Calculated properties

r2SCAN run on Pd5Cu5Au2 intermetallic (C2/m, #12) finished: resistivity–mean free path product along the worst axis = 13.3 ×10⁻¹⁶ Ω m²
r2SCAN run on yttrium platinum silicide YPt3Si (P4mm, #99) finished: resistivity–mean free path product along the worst axis = 15.2 ×10⁻¹⁶ Ω m²
r2SCAN+rVV10 run on gadolinium iodide GdI (R-3m, #166) finished: resistivity–mean free path product along the worst axis = 238 ×10⁻¹⁶ Ω m², current spin polarisation P = 31 %
r2SCAN run on Zr8Pd3Au (P4/mmm) finished: resistivity–mean free path product along the worst axis = 30.5 ×10⁻¹⁶ Ω m²
r2SCAN+rVV10 run on BaZnInBi2 intermetallic (C2/m, #12) finished: resistivity–mean free path product along the worst axis = 179 ×10⁻¹⁶ Ω m²
r2SCAN run on La8NiRh2C (P2/m) finished: resistivity–mean free path product along the worst axis = 43.1 ×10⁻¹⁶ Ω m²
r2SCAN run on RhPt7Cu4 (P-3m1) finished: resistivity–mean free path product along the worst axis = 14.9 ×10⁻¹⁶ Ω m², current spin polarisation P = 6 %
r2SCAN run on Nb5Cu intermetallic (P4/mmm, #123) finished: resistivity–mean free path product along the worst axis = 12.5 ×10⁻¹⁶ Ω m²
r2SCAN run on Ba5Ga5Sn intermetallic (P-6m2, #187) finished: resistivity–mean free path product along the worst axis = 40.8 ×10⁻¹⁶ Ω m²
r2SCAN run on Ba8IrPt2Ag intermetallic (P2/m, #10) finished: resistivity–mean free path product along the worst axis = 85.2 ×10⁻¹⁶ Ω m²
r2SCAN run on LaMg5Ir2 intermetallic (Immm, #71) finished: resistivity–mean free path product along the worst axis = 21.9 ×10⁻¹⁶ Ω m²
r2SCAN run on Fe5CoPt4 (Pmmm) finished: resistivity–mean free path product along the worst axis = 15.1 ×10⁻¹⁶ Ω m², current spin polarisation P = 57 %
r2SCAN run on CaTiPt2Zn intermetallic (I-4m2, #119) finished: resistivity–mean free path product along the worst axis = 18.6 ×10⁻¹⁶ Ω m²
r2SCAN run on strontium platinum nitride Sr4PtN (C2/c, #15) finished: resistivity–mean free path product along the worst axis = 85.4 ×10⁻¹⁶ Ω m²
r2SCAN run on calcium nickel palladium nitride Ca2NiPdN (P4/mmm, #123) finished: resistivity–mean free path product along the worst axis = 133 ×10⁻¹⁶ Ω m²
r2SCAN run on Y8P4Se3 (C2/m) finished: resistivity–mean free path product along the worst axis = 30.7 ×10⁻¹⁶ Ω m²